HfTe$_2$ in P$\bar{3}$m1, #164 / r2SCAN+rVV10 / density of states within about 0.2 eV of the Fermi level: 0.143 states/eV per atom
Al$_2$GaP$_3$ in P3m1, #156 / PBEsol / lowest optical phonon at the zone centre (negative if imaginary): 83.00 cm⁻¹ / mean electronic relative permittivity: 9.071 / long-wavelength refractive index (mean over directions): 3.012 / birefringence (extraordinary less ordinary index): -0.017